With HSE06 on r2SCAN geometries, we obtain for an O atom (bonded to 2 Ga and 1 Zn at 1.83 to 2.09 Å) in low-density non-crystalline InGaZnO4 (mass density 5.24 g/cm³) (defect-free, quenched sample 5) (remark: such values missed their lab check; a learned potential made the glass) a C_Q (e²qQ/h) of ¹⁷O of 4.79 MHz.